According to r2SCAN+rVV10, the band of the Hf-O stretch of OH bonded to Hf (one mode per cell) at the reacting site after the step O-Hf(C5H5)(NMe2)(OH)* + H2O → O-Hf(C5H5)(OH)2* + HNMe2 (earlier: HfCp(NMe2)3 binds at O-H and loses NMe2 as HNMe2, then H2O replaces the grafted group's NMe2 with OH, releasing HNMe2) on α-cristobalite SiO2(101) with 4.9 single silanols per nm² (1.6 nm² cell) (remark: the product may have lower forms; less sure, as it couples to atoms that were held) has a contribution of the assigned motion to the band of 72 %.